purple plague (AuAl2) in Fm-3m by r²SCAN → phonon-limited resistivity at 300 K along the best direction in r2SCAN 5.99 μΩ cm, ratio of the highest to the lowest resistivity by direction in r2SCAN 1, phonon-limited resistivity at 77 K by Ziman's formula in r2SCAN 0.74 μΩ cm, rise of the phonon-limited resistivity with temperature at 300 K in r2SCAN 0.389 % per K, Drude lifetime of the electrons at 300 K in r2SCAN 13.7 fs, plasma energy in r2SCAN 7.72 eV
ZrCl4 in C2/m by r2SCAN+D4 → energy of formation -2.13 eV/atom; vs experiment: ZrCl4 (P2/c): formation enthalpy = -233 kcal/mol (298 K)
Hg2P3Cl in C2/c by DD-r2SCANH with spin-orbit coupling → excess of the least direct gap over the band gap by DD-r2SCANH 0.53 eV
Hf3IrAu2Al3 in P-62m, element: Au by PBEsol, harmonic → lowest optical phonon at Γ (negative if imaginary) by PBEsol 95 cm⁻¹, highest phonon at Γ without the LO shift by PBEsol 371 cm⁻¹, lowest phonon among the waves that double the cell (negative if imaginary) by PBEsol 60 cm⁻¹, most imaginary phonon (negative, or 0 if there is none) by PBEsol 0 cm⁻¹, top of the phonon spectrum by PBEsol 374 cm⁻¹, mean phonon frequency by PBEsol 169 cm⁻¹
NbOCl3·H2O in P21/m by r²SCAN → calculated band gap 3.32 eV
WTeBr4 in I4 by HSE → calculated band gap 1.77 eV
K2AuBi in Cmcm by r2SCAN+rVV10 → static permittivity 14.3
Ac4Sb3Br in Pm-3m by r2SCAN+rVV10 → net moment 0.00 μB/atom
NaGa2 in Imma by r²SCAN → density 4.43 g/cm³, energy above competing phases 23 meV/atom, cohesive energy 2.45 eV/atom, states at Fermi level 0.40 per eV per atom
Lu3AgSiSe7 in P63 by r2SCAN+rVV10 → energy of formation -1.39 eV/atom
Y2Zr2Te5 in P-3m1, wavelength: 800, thickness: 10 by GGA-PBE → chroma C* 6, share of sunlight that a flat surface absorbs 55 %, transmittance of daylight through a film 10 nm thick 42 %, width of the hyperbolic range of photon energy 0.14 eV, contrast of the reflectance between polarisations at 800 nm 2 points
ReFeB in Pnma by r²SCAN → volume 10.3 Å³/atom
ThCr2B6 in Immm by r²SCAN → share of sunlight that a flat surface absorbs 41 %, plasmonic quality −ε1/ε2 at 633 nm 0.13, reflectance at 633 nm 56 %, contrast of the reflectance between polarisations at 633 nm 18 points, ratio of the second-greatest to the greatest of the three principal plasma energies 0.80
scheelite-type PbWO4 in I41/a by HSE → calculated least direct gap 4.55 eV; vs experiment: band gap = 3.9 eV (scheelite)
TbZnAsO in P4/nmm by HSE (remark: 4f levels left out) → calculated least direct gap 1.78 eV
Hg2Zn2(SO4)3 in C2/c by r2SCAN+rVV10 → energy of formation -1.39 eV/atom
CsPb2Cl4F in I4/mcm by r2SCAN+rVV10 → density 5.26 g/cm³, energy above competing phases 89 meV/atom, cohesive energy 3.48 eV/atom
LiCaCd in Imma by r²SCAN → width of the hyperbolic range of photon energy 0.00 eV, chroma C* 3, lightness L* 90, redness a* -2, yellowness b* 2, least plasma energy over polarisations 4.69 eV
YThRu4 in F-43m by r²SCAN → density 11.06 g/cm³, energy above competing phases 51 meV/atom, cohesive energy 6.16 eV/atom, states at Fermi level 0.54 per eV per atom
NaC4N3 in P6322 by r²SCAN (remark: without LO-TO splitting) → top optical phonon 2284 cm-1
Cs2Se2O5 in C2/c, gap: G0W0 by the Bethe-Salpeter equation (on r2SCAN's bands, from G0W0's gap) → calculated photon energy of the first bright exciton (counted from G0W0's gap) 4.85 eV
Li4ZnP2 in R3m by HSE → calculated least direct gap 2.07 eV, density 2.61 g/cm³, energy above competing phases 21 meV/atom
MgRhAl in P4/nmm by r2SCAN+rVV10 → volume 15.5 Å³/atom
InGeS3 in R-3 by r2SCAN+rVV10, averaged at 300 K → mean hole mass 0.95 mₑ